Calculations on a Ga atom (bonded to 4 O at 1.84 to 1.89 Å) in amorphous InGaZnO4 quenched at 270 K/ps (no defects, quench #8) with r2SCAN (remark: such values missed their lab check; a learned potential made the glass) yield a C_Q(⁷¹Ga) of 17.6 MHz and an EFG tensor asymmetry of 0.15.